Simulation summary

## interstitial carbon close to the interface of SiO₂ with the (112̄0) face of 4H-SiC, 0.9 Å into the amorphous SiO2 from interface 1, bonded to 1 C + 1 O at charge +2, bonded to 1 O at charge -2
HSE06 results
remark: one site in one model; a metastable level; includes a wider rearrangement of the stack; the defect moves or rebonds away from this site; not converged with the cell's size; its depth differs with its charge; this method missed its lab check
-1/-2 trap level above the valence band edge of 4H-SiC: 2.66 eV
depth of the -1/-2 charge transition level below the conduction band edge of 4H-SiC: 0.47 eV
ε(-1/-2) − E_VBM, a-SiO₂: 5.05 eV
(-1/-2) charge transition level below the CBM of amorphous SiO₂: 2.42 eV

## near-interface oxygen vacancy at Al₂O₃/4H-SiC(0001), 1.8 Å into the amorphous Al2O3 from interface 2, the C face, (000-1), of 4H-SiC against Al2O3, at a site bonded to 3 Al
HSE06 results
remark: one site in one model; this method missed its lab check
+1/0 trap level above the valence band edge of 4H-SiC: 1.18 eV
depth of the +1/0 charge transition level below the conduction band edge of 4H-SiC: 1.96 eV
ε(+1/0) − E_VBM, a-Al₂O₃: 3.46 eV
(+1/0) charge transition level below the CBM of amorphous Al₂O₃: 1.98 eV